DFT results

| formula | space group | system | theory | ab-plane electron-phonon resistivity at 300 K [μΩ·cm] | c-axis ρe-ph at 300 K [μΩ·cm] | electron-phonon coupling constant λ | mean free path of electrons at 300 K [nm] | experiment |
|---|---|---|---|---|---|---|---|---|
| tetragonal TaMo3 | P4/mmm | fixed WMo3 cell | GGA-PBEsol | 3.988 | 4.072 | 0.258 | 19.57 | - |
| hexagonal molybdenum phosphide | - | at a pressure of 6 GPa | r2SCAN meta-GGA | 11.41 | 8.315 | 0.272 | 11.53 | - |
| tetragonal TaNbMo | I4mm | fixed TaWMo cell | r2SCAN meta-GGA | 8.219 | 12.53 | 0.501 | 7.849 | - |
| hexagonal PtSn | - | - | r2SCAN meta-GGA | 6.164 | 14.16 | 0.364 | 14.39 | - |
| tetragonal YRu2Si2 | I4/mmm | fixed LaRu2Si2 cell | GGA-PBEsol | 22.82 | 13.50 | 0.308 | 7.815 | - |
| cubic lanthanum hexaboride (LaB6) | Pm-3m | -2.4% (001) biaxial strain | r2SCAN meta-GGA | 5.841 | 5.838 | 0.209 | 28.45 | unstrained LaB6 (CaB6 type, Pm-3m): resistivity 15 μΩ cm; unstrained LaB6 (Pm-3m): electron–phonon coupling constant 0.33 (by McMillan's formula, from superconducting transition temperature) |
| LaRh2B2C | I4/mmm | on the lattice of LaNi2B2C | GGA-PBEsol | 11.12 | 13.88 | 0.279 | 11.38 | - |